Computed values

With PBEsol on HSE06 bands with spin–orbit coupling, we obtain for BCNa [P6_3/mmc, No. 194] a directionally averaged electron mobility at 300 K of 242.3 cm² V⁻¹ s⁻¹, a basal-plane electron mobility at 300 K of 170.8 cm² V⁻¹ s⁻¹, a 300 K electron mobility along the crystallographic c-axis of 385.1 cm² V⁻¹ s⁻¹, a hole mobility μ_h at 300 K (averaged over directions) of 77.00 cm² V⁻¹ s⁻¹, a hole mobility perpendicular to the c axis at 300 K of 108.6 cm² V⁻¹ s⁻¹ and a hole mobility μ_h along [001] at 300 K of 13.86 cm² V⁻¹ s⁻¹.
Calculations on Au2RhRu [I-4m2, No. 119] with LDA (VWN) yield a D(E) averaged from about 0.2 eV below to about 0.2 eV above E_F of 1.504 states/eV per atom and an average v_F of 2.167 10⁵ m/s.